[PBEsol] Co2Ni2Ca3NaN4 [Cmm2]: maximum local magnetic moment = 0.96 μB, spontaneous magnetization = 0.00 T, abs((N_↑ − N_↓)/(N_↑ + N_↓)) at EF = 0.00 %, energy change from FM to the most stable non-FM ordering = -46 meV per magnetic atom
[r²SCAN] Mn2TiN [I4/mmm]: maximum local magnetic moment = 3.83 μB, spontaneous magnetization = 0.00 T, abs((N_↑ − N_↓)/(N_↑ + N_↓)) at EF = 0.00 %, energy change from FM to the most stable non-FM ordering = -242 meV per magnetic atom
[r²SCAN] Fe2Ni4Ca2K3O16 [P-3m1] (remark: the magnetic order is undecided): maximum local magnetic moment = 1.21 μB, spontaneous magnetization = 0.21 T, abs((N_↑ − N_↓)/(N_↑ + N_↓)) at EF = 53 %, energy change from FM to the most stable non-FM ordering = 1 meV per magnetic atom
[r²SCAN] Fe7Nb2Ta4H3 [R32]: maximum local magnetic moment = 2.65 μB, spontaneous magnetization = 0.00 T, abs((N_↑ − N_↓)/(N_↑ + N_↓)) at EF = 0.00 %, energy change from FM to the most stable non-FM ordering = -26 meV per magnetic atom
[r²SCAN+rVV10] VNbTe3 [P3m1] (remark: the magnetic order is undecided): maximum local magnetic moment = 2.03 μB, spontaneous magnetization = 0.00 T, abs((N_↑ − N_↓)/(N_↑ + N_↓)) at EF = 0.00 %, energy change from FM to the most stable non-FM ordering = -1.8 meV per magnetic atom
[r²SCAN] Nb2FeCoTe4 [P3m1]: maximum local magnetic moment = 1.78 μB, spontaneous magnetization = 0.00 T, energy change from FM to the most stable non-FM ordering = -23 meV per magnetic atom
[r²SCAN] TaCoZn3N4 [P1]: maximum local magnetic moment = 1.83 μB, spontaneous magnetization = 0.20 T, energy change from FM to the most stable non-FM ordering = 2 meV per magnetic atom
[r²SCAN] Ba2MgIrO6 [P63mc] (remark: the magnetic order is undecided): maximum local magnetic moment = 1.12 μB, spontaneous magnetization = 0.00 T
[r²SCAN+U] NiAgY2O5 [Pna21]: maximum local magnetic moment = 1.66 μB, spontaneous magnetization = 0.00 T, energy change from FM to the most stable non-FM ordering = -20 meV per magnetic atom
[r²SCAN] RuCo2Y2 [C2/c]: maximum local magnetic moment = 1.80 μB, spontaneous magnetization = 0.00 T, abs((N_↑ − N_↓)/(N_↑ + N_↓)) at EF = 0.00 %, energy change from FM to the most stable non-FM ordering = -23 meV per magnetic atom
[r²SCAN] PdMn2 [I4/mmm]: maximum local magnetic moment = 3.97 μB, spontaneous magnetization = 0.00 T, abs((N_↑ − N_↓)/(N_↑ + N_↓)) at EF = 0.00 %, energy change from FM to the most stable non-FM ordering = -269 meV per magnetic atom
[r²SCAN] RhAl2O5 [Pnnm] (remark: the magnetic order is undecided): maximum local magnetic moment = 0.44 μB, spontaneous magnetization = 0.12 T, energy change from FM to the most stable non-FM ordering = 0.0 meV per magnetic atom
[r²SCAN] Sc2TiSi [Pbcm] (remark: the magnetic order is undecided): maximum local magnetic moment = 0.70 μB, spontaneous magnetization = 0.02 T, abs((N_↑ − N_↓)/(N_↑ + N_↓)) at EF = 21 %, energy change from FM to the most stable non-FM ordering = -3 meV per magnetic atom
[r²SCAN+U+rVV10] InCoTeO5 [P21/m]: maximum local magnetic moment = 2.64 μB, spontaneous magnetization = 0.00 T, energy change from FM to the most stable non-FM ordering = -19 meV per magnetic atom
[r²SCAN+rVV10] Co2Nb [P4/mmm] (remark: the magnetic order is undecided): maximum local magnetic moment = 1.86 μB, spontaneous magnetization = 0.85 T, abs((N_↑ − N_↓)/(N_↑ + N_↓)) at EF = 24 %, energy change from FM to the most stable non-FM ordering = 0.0 meV per magnetic atom
[r²SCAN+rVV10] NbVS3 [P-1]: maximum local magnetic moment = 1.85 μB, spontaneous magnetization = 0.00 T, abs((N_↑ − N_↓)/(N_↑ + N_↓)) at EF = 0.00 %, energy change from FM to the most stable non-FM ordering = -5 meV per magnetic atom